## amorphous InGaZnO4 of low density (5.53 g/cm³), O atom (bonded to 1 In, 1 Ga and 2 Zn at 1.80 to 2.29 Å), defect-free, quenched sample 1
HSE06 on r2SCAN geometries results
remark: such values missed their lab check; a learned potential made the glass; the sign means little, as η is near 1
¹⁷O QCC (C_Q): 2.43 MHz